DFT results

Compound & Case & measured & Method & Remark & Result \\
\hline
tetragonal Ga$_2$AsP(100) [zincblende (110)]/zinc-blende BeTe(110) interface & - & - & r²SCAN+rVV10 with dielectric-dependent hybrid r²SCAN band edges & not checked against measurements & E$_v$(Ga$_2$AsP) - E$_v$(BeTe) 0.16 eV; E$_c$(Ga$_2$AsP) - E$_c$(BeTe) -0.72 eV \\
TiSi(010) film on Si(110) substrate, Pt on the Ti site at the interface & 1.59×10¹⁴ per cm² & - & r²SCAN & another sort of site lies lower; a nearly equal site gives another shift; the contact is strongly strained; an idealized interface; this method failed its lab check & E(Si site, interior of Si) − E(main interface site) 1.16 eV; energy difference ΔE for Si-site substitution in the first Si atomic layer, measured from the main interface site -1.17 eV; energy at the Ti site in the second atomic layer of TiSi relative to the main interface site 0.00 eV; energy to move the dopant from the main interface site to the Ti site in the third atomic layer of TiSi 0.69 eV; energy difference ΔE (Ti site in the bulk-like region of TiSi minus main interfacial site) 0.91 eV \\
OsO$_2$/GaN(0001) interface & - & - & r²SCAN & - & γ$_{int}$ -1.48 J/m² \\
P63mc InN(11-20) on P42/mnm GeO2(110) & - & - & r²SCAN+rVV10 & - & interfacial work of separation 1.29 J/m²; shortest interatomic distance across the interface 2.09 Å; interface dipole Δ -2.02 eV \\
L10 NbIr(101) on cubic VN(100) & - & - & r²SCAN+rVV10 & - & interfacial work of separation 3.40 J/m²; shortest interatomic distance across the interface 2.06 Å; contact potential difference 0.57 eV \\
trigonal Sb$_2$Te(0001) on rhombohedral MoS$_2$(0001) & - & - & r²SCAN+rVV10 & - & shortest interatomic distance across the interface 3.43 Å; interface dipole Δ -0.57 eV \\
tetragonal CdSnP$_2$(110)/tetragonal AlInAs$_2$(100) [zincblende (110)] interface & - & - & HSE & not checked against measurements & E$_v$(CdSnP$_2$) - E$_v$(AlInAs$_2$) -0.22 eV; E$_c$(CdSnP$_2$) - E$_c$(AlInAs$_2$) -0.43 eV \\
F-43m GaP(110) on F-43m AlSb(110) & - & - & r²SCAN+rVV10 & - & interfacial work of separation 0.86 J/m²; shortest interatomic distance across the interface 2.39 Å; interface dipole Δ 0.12 eV \\
TiSi/Si(110) interface, with Sc segregation & - & - & r²SCAN & - & γ$_{int}$ 0.95 J/m² \\
cubic Ho$_2$O$_3$(110)/rhombohedral LaAlO$_3$(11$\bar{2}$0) interface & - & - & r²SCAN+rVV10 with HSE06 band edges & 4f levels left out & E$_v$(Ho$_2$O$_3$) - E$_v$(LaAlO$_3$) 0.20 eV; E$_c$(Ho$_2$O$_3$) - E$_c$(LaAlO$_3$) 0.49 eV \\
Fm-3m SrF2(111) on monolayer MoTe2 & - & - & r²SCAN+rVV10 & this method missed its lab check & film ε$_∞$,zz (z along the surface normal) 2.18 \\
Pm-3m LaAlO3(110) on Fm-3m Ni(100) & - & - & r²SCAN+rVV10 & this method missed its lab check & film ε$_∞$,zz (z along the surface normal) 4.47 \\
cubic NiAl(110)/rhombohedral MgAl$_2$Se$_4$(0001) & - & - & r²SCAN+rVV10 with HSE06 band edges & this method failed a lab check: a barrier's change between two metals on one substrate & electron Schottky barrier 1.08 eV; hole Schottky barrier 0.88 eV \\
Ge–Si heterointerface, strained to Ge (110) & - & the interface of Si with Ge: conduction band offset 0.15 eV (in size, n-N heterojunction, current-voltage), valence band offset 0.4 eV (in size, polycrystalline Ge film on n-type and p-type Si) & HSE06 with spin–orbit coupling & - & E$_c$(Si) - E$_c$(Ge) -0.447 eV; E$_v$(Ge) - E$_v$(Si) 0.576 eV; computed bandgap of Ge 0.716 eV; computed bandgap of Si 0.845 eV \\
antifluorite K$_2$S(110)/tetragonal HfO$_2$(100) interface & - & - & r²SCAN+rVV10 with HSE06 band edges & - & E$_v$(K$_2$S) - E$_v$(HfO$_2$) 1.53 eV; E$_c$(K$_2$S) - E$_c$(HfO$_2$) -1.42 eV \\
In0.75Ga0.25As0.8125Sb0.1875/InAs on InAs(001) & - & - & HSE06 with spin–orbit coupling & - & E$_c$(InAs) - E$_c$(In$_{0.75}$Ga$_{0.25}$As$_{0.8125}$Sb$_{0.1875}$) -0.074 eV; E$_v$(In$_{0.75}$Ga$_{0.25}$As$_{0.8125}$Sb$_{0.1875}$) - E$_v$(InAs) 0.210 eV; computed bandgap of In$_{0.75}$Ga$_{0.25}$As$_{0.8125}$Sb$_{0.1875}$ 0.164 eV; computed bandgap of InAs 0.300 eV \\